Calculated properties

| Compound | Case | Functional | Remark | ⁷¹Ga quadrupolar coupling constant C_Q [MHz] |
|---|---|---|---|---|
| amorphous indium gallium oxide with an atomic In:Ga ratio of 1:5 | Ga atom (bonded to 5 O; 2.99 Å from the defect) at interstitial H (charge -1; as H on metal; nearest metals Ga at 1.6 Å, In at 2.1 Å, Ga at 3.0 Å, Ga at 3.0 Å and Ga at 3.3 Å) | HSE06 on r2SCAN geometries | such values missed their lab check; a learned potential made the glass; usually not the lowest form at this charge | 12.5 |